EAM (force field) predicts that TiWPt2Al4 (No. 25) ((001)-plane biaxial strain: -2%) (remark: doubtful: it relaxed to a cell whose proportions differ from the given one's by over 8%) has a strain energy of 5.132 meV atom⁻¹ and a mean in-plane stress (negative in compression) of -2.517 GPa.
MACE-MPA-0 (machine-learned potential) gives Y2Al3Si2 (No. 12) ((100)-plane biaxial strain: -2.4%) a strain energy of 13.12 meV atom⁻¹ and a mean in-plane stress (negative in compression) of -4.824 GPa.
GGA-PBEsol predicts that ZnSnS2 (No. 47) has an average volume per atom of 20 Å³ per atom.
GGA-PBEsol gives CrCu5 (Cm) an E_f of 0.1 eV per atom.
WC predicts that Co2Fe2PtNi3 (No. 107) has a net magnetic moment μ of 1.4 μB/atom.
HSE predicts that TlScO2 (No. 46) has a theoretical Eg (direct) of 3.762 eV.
SOGGA11 gives CsAuMnTe2 (No. 67) (uud spin arrangement) a net magnetic moment μ of 0.3 μB/atom.
HSE gives NaBa4Ta3O12 (Im-3m) (+3% shear strain between [110] and [001]) a theoretical Eg (direct) of 4.562 eV, a strain energy of 3.284 meV atom⁻¹ and a tangential stress of 2.477 GPa.
MACE-MPA-0 (machine-learned potential) gives LuYAsSb (No. 160) an E_f of -1.3 eV per atom.
MS1 predicts that MnCo (No. 221) (under uniaxial strain of +1.5% in the [001] direction) has a net magnetic moment μ of 2.0 μB/atom.
r²SCAN predicts that PdIn2Br4Cl2 (No. 139) has an E_f of -0.7 eV per atom.
PET-OMat-S (machine-learned potential) predicts that Mg4Pt2PdIn (No. 166) (keeping the Mg4Pt2PdAg lattice) has a VRH shear modulus G of 31.83 GPa, a VRH Young's modulus of 87.09 GPa, an elastic tensor component C11 of 179.5 GPa, an elastic tensor component C12 of 88.15 GPa, an elastic tensor component C13 of 63.23 GPa and an elastic tensor component C33 of 201.9 GPa.
HSE gives Mg4PdHg2 (No. 166) a density of electronic states g(E) within roughly 0.2 eV on either side of the Fermi level of 0.277 states/eV per atom.
HSE gives chalcopyrite CuBSe2 ((001)-plane biaxial strain: -1.5%) a unit-cell edge length a of 5.242 Å, a unit-cell parameter c of 9.727 Å, a mass per unit volume of 5.772 g/cm^3, a mean nearest-neighbour distance of 2.150 Å, a shortest Se nearest-neighbour distance of 2.073 Å and a longest Se bond length in the first coordination shell of 2.073 Å.
OFR2 predicts that MgPd5Al4 (No. 123) ((100)-plane biaxial strain: -1%) (remark: doubtful) has a strain energy of 1.186 meV atom⁻¹.
PBE0 predicts that selenium dioxide (SeO2) (No. 26) ((100)-plane biaxial strain: -1.5%) has a theoretical Eg (direct) of 6.191 eV and a 50th-percentile optical transition energy of 9.611 eV.